Simulation summary

formula & symmetry & system & method & result \\
\hline
FeN & F-43m & (110) surface, slab: large & r2SCAN & ΔE_H* (r2SCAN) -0.97 eV; ΔE_S* (r2SCAN) -0.57 eV; r²SCAN adsorption energy difference ΔE_H* − ΔE_S* -0.40 eV \\
Ni$_{4}$Zn$_{3}$Ge(110) surface & No. 229 & slab: large & r2SCAN & ΔE_H* (r2SCAN) -0.66 eV; ΔE_O* (r2SCAN) 0.04 eV; r²SCAN adsorption energy difference ΔE_H* − ΔE_O* -0.69 eV \\
Tl4In2Cr3HfTi2Se16 & P-1 & (001) surface, slab: large & r2SCAN & ΔE_H* (r2SCAN) -0.32 eV; ΔE_OH* (r2SCAN) 0.65 eV; E$_{ads}$(H) − E$_{ads}$(OH) (r²SCAN) -0.97 eV \\
Pd2Te3 & R-3 & (0001) surface, slab: large & r2SCAN & ΔE_H* (r2SCAN) 0.16 eV; ΔE_CO* (r2SCAN) -1.27 eV; E$_{ads}$(H) − E$_{ads}$(CO) (r²SCAN) 1.43 eV \\